Relaxed structures from a DFT study of the reaction SiH3CH3* → SiH2CH3* + H* on Si-terminated Mo3Si(110) precovered with 17.7 F per nm²

They can include metastable forms and reference structures, such as a clean host or a free molecule. Learned potentials proposed many of the starting structures, and made any amorphous part.

A slab (F24Mo48Si24), relaxed in rev-vdW-DF2 with the first 32 atoms held:
96
Lattice="11.9807 0 0 -3.9936 11.2955 0 0 0 25" pbc="T T F"
Si 5.99 0 6
Si 9.984 1.412 6
Si 1.997 2.824 6
Si 5.99 4.236 6
Si -1.997 5.648 6
Si 1.997 7.06 6
Si 5.99 8.472 6
Si -1.997 9.884 6
Mo 0.499 0.706 6.865
Mo 3.494 0.706 6.865
Mo -0.499 3.53 6.865
Mo 8.486 3.53 6.865
Mo 4.493 6.354 6.865
Mo 7.488 6.354 6.865
Mo 0.499 9.178 6.865
Mo 3.494 9.178 6.865
Mo 7.987 0.706 7.729
Mo 5.99 2.118 7.729
Mo 3.994 3.53 7.729
Mo 1.997 4.942 7.729
Mo 0 6.354 7.729
Mo -1.997 7.766 7.729
Mo 7.987 9.178 7.729
Mo 5.99 10.589 7.729
Mo 1.498 2.118 8.594
Mo 10.483 2.118 8.594
Mo 6.489 4.942 8.594
Mo 9.485 4.942 8.594
Mo 2.496 7.766 8.594
Mo 5.491 7.766 8.594
Mo -1.498 10.589 8.594
Mo 1.498 10.589 8.594
Si 7.948 2.826 9.412
Si 0.023 4.255 9.413
Si 4.002 5.616 9.43
Si 7.986 7.057 9.445
Si -0.025 8.48 9.42
Si 4 9.884 9.402
Si -3.98 11.255 9.408
Si 3.989 1.413 9.454
Mo 9.447 0.644 10.325
Mo 1.458 6.304 10.337
Mo 6.529 0.755 10.399
Mo 5.411 3.468 10.42
Mo 2.504 3.582 10.417
Mo -1.469 6.401 10.391
Mo -2.527 9.1 10.416
Mo 6.538 9.225 10.402
Mo -0.071 2.099 11.014
Mo 9.99 3.493 11.008
Mo 3.941 7.727 11.007
Mo 1.972 9.142 10.991
Mo 1.979 0.724 11.127
Mo 7.996 4.935 11.165
Mo 5.964 6.397 11.15
Mo 0.034 10.597 11.175
Mo 4.402 10.494 11.91
Mo 7.688 2.241 11.975
Mo 0.427 4.869 11.977
Mo 3.469 5.149 12.046
Mo 8.349 7.596 12.029
Mo -0.325 7.803 11.982
Mo 7.585 10.775 11.972
Mo 4.331 2.015 12.052
F 2.849 8.409 12.78
Si 10.044 1.621 12.894
Si 6.312 4.463 13.094
Si -1.583 10.259 13.178
Si 1.535 1.953 13.323
Si 1.427 10.816 13.323
Si 9.289 5.08 13.383
Si 5.683 7.662 13.35
F 0.913 3.487 13.623
F -1.033 4.988 13.629
F 5.094 9.214 13.618
F 3.098 10.988 13.633
F 10.349 0.039 13.666
F 4.716 4.196 13.687
F 0.663 6.799 13.73
F -3.213 9.985 13.663
F 6.824 2.959 13.837
F -1.178 8.694 13.776
F 5.131 1.054 13.935
F 3.035 2.388 13.915
F 9.248 6.698 13.861
F 7.195 8.051 13.943
Si 2.25 6.247 14.214
F 10.331 2.327 14.316
F 6.722 5.345 14.389
F -1.152 11.012 14.536
F 0.831 1.265 14.58
F 4.979 7.023 14.634
F 1.177 9.848 14.564
F 8.925 4.377 14.761
F 2.578 7.492 15.15
F 1.869 5.138 15.306
